Within PBEsol, monoclinic Na3SbCo2O6 in C2/m is found to have an enthalpy of formation of -1.34 eV atom⁻¹.
Within r²SCAN, cubic MnCrVTi in F-43m is found to have an enthalpy of formation of 0.05 eV atom⁻¹.
orthorhombic Hg3CdSTe3 in Amm2 was studied in LDA, where its enthalpy of formation equals -0.21 eV atom⁻¹.
Within SevenNet-0 (machine-learned potential), tetragonal Pb3BaSe3S in I4/mmm is found to have an enthalpy of formation of -0.93 eV atom⁻¹.
Within AM05, Mg2CdHgZn2Te6 in C2 is found to have an enthalpy of formation of -0.44 eV atom⁻¹.
Within optB88-vdW, rhombohedral Al4CuNi2 in R-3m (remark: doubtful: it includes the strain energy of another functional's geometry) is found to have an enthalpy of formation of -0.45 eV atom⁻¹.
Within HSE06, monoclinic AlIn4As3Sb2 in Cm (remark: doubtful: it includes the strain energy of another functional's geometry) is found to have an enthalpy of formation of -0.32 eV atom⁻¹.
cubic HfCa6Se8 in Fm-3m was studied in PBEsol, where its enthalpy of formation equals -1.89 eV atom⁻¹.
monoclinic TaZrHfTeSe5 in Cm was studied in HSE06+D3(BJ), where its enthalpy of formation equals -1.20 eV atom⁻¹.
monoclinic ordered GaSe0.25S0.75 in Cm was studied in HSE06+D3(BJ), where its enthalpy of formation equals -0.80 eV atom⁻¹.
Within r2SCAN+D3(BJ), orthorhombic SnCuO3 in Pmma is found to have an enthalpy of formation of -1.23 eV atom⁻¹.
trigonal BiNiTe in P3m1 was studied in LDA (remark: doubtful: it includes the strain energy of another functional's geometry), where its enthalpy of formation equals -0.18 eV atom⁻¹.